DFT results

ZrNi4Sb (space group F-43m) by r²SCAN => heat of formation -0.33 eV/atom
PbBiFeTiO6 (space group Imm2) by r²SCAN+U => heat of formation -2.03 eV/atom
ThGeSe (space group I4/mmm) by r²SCAN => heat of formation -1.45 eV/atom
KSmS2 (space group R-3m) by r²SCAN => heat of formation -2.17 eV/atom
SiTe2 (space group P4_2/nmc) by r²SCAN+rVV10 => heat of formation -0.02 eV/atom
TlCu3S2 (space group R-3m) by HSE06 => heat of formation -0.34 eV/atom; vs expt.: TlCu3S2 (C2/m): formation enthalpy -0.2519 eV/atom (298 K, EMF)
CoBO3 (space group C222_1) by r²SCAN+U => heat of formation -1.78 eV/atom
LiOsO4 (space group P2/c) by r²SCAN+rVV10 => heat of formation -1.39 eV/atom